Computed values

## tantalum germanide TaGe in Fm3̄m, on the lattice of HfGe
PBE results
remark: doubtful
mean Fermi velocity: 5.625 10⁵ m/s